First-principles data

* NaLiBeS2 in P3m1: r²SCAN+rVV10 V/N 16.1 Å^3/atom
* Y2NiSnSe6 in Pnma: r2SCAN crystal density 5.84 g/cm^3, ΔE vs. competing phases 67 meV per atom, cohesive energy of the solid 4.37 eV atom⁻¹, total density of states (TDOS) at EF 0.24 per eV per atom
* As2SSeTe in #14: optB86b-vdW formation enthalpy -0.08 eV atom⁻¹
* Al4C3Mo in #166: r2SCAN ΔE vs. competing phases 71 meV per atom, cohesive energy of the solid 5.52 eV atom⁻¹, total density of states (TDOS) at EF 0.16 per eV per atom
* BLi2Rh2Zn2 in #139: r2SCAN formation enthalpy -0.28 eV atom⁻¹
* Co3Ge2Sc3Sn in #189: r2SCAN max. atomic moment 1.54 Bohr magnetons, magnetisation μ0M 0.00 T, magnitude of the spin polarization at the Fermi level 0.00 %, energy advantage of parallel spin alignment over the best alternative arrangement -9 meV per magnetic atom
* GeSb2Se6 in #1: r²SCAN+rVV10 formation enthalpy -0.20 eV atom⁻¹
* Ag3HO8Se2 in #2: HSE06 calculated smallest direct gap 2.95 eV
* honeycomb layered BiNa3Ni2O6: r²SCAN+U formation enthalpy -1.51 eV atom⁻¹
* Co2Fe in #71: revTPSS V/N 10.8 Å^3/atom
* Ge5SSe4 in #12: HSE06+D3 formation enthalpy -0.26 eV atom⁻¹
* O6SiV3 in #141: r²SCAN+U compression modulus 150 GPa
* Cd3HgTe4 in #31: r²SCAN+rVV10 formation enthalpy -0.42 eV atom⁻¹
* Au4Cs4Rb in #87: r2SCAN V/N 52.1 Å^3/atom
* N9NaSc5Ti2V in #156: r2SCAN max. atomic moment 1.20 Bohr magnetons, magnetisation μ0M 0.00 T, magnitude of the spin polarization at the Fermi level 0.00 %, energy advantage of parallel spin alignment over the best alternative arrangement -107 meV per magnetic atom
* Co5AlSi2 in Pbam, (041) surface: r2SCAN E_vac − EF 4.76 eV
* ScMnC2 in Amm2: r2SCAN compression modulus 153 GPa
* AlBiGe in #109: r²SCAN+rVV10 V/N 28.9 Å^3/atom
* O4SnTc in #109, (100) facet: r2SCAN E_vac − EF 5.88 eV
* B6LiMoNbV in #62: r2SCAN crystal density 5.66 g/cm^3, ΔE vs. competing phases 82 meV per atom, cohesive energy of the solid 6.12 eV atom⁻¹, total density of states (TDOS) at EF 0.26 per eV per atom
* Ti11CrGa6 in P-31m: r2SCAN compression modulus 115 GPa
* BFe9Lu2 in #191: r2SCAN max. atomic moment 2.70 Bohr magnetons, magnetisation μ0M 1.44 T, magnitude of the spin polarization at the Fermi level 40 %, energy advantage of parallel spin alignment over the best alternative arrangement 14.4 meV per magnetic atom
* Lu2O6Ru in #15: r2SCAN formation enthalpy -2.57 eV atom⁻¹
* TcCoSi2 in P21, no spin: r2SCAN V/N 12.1 Å^3/atom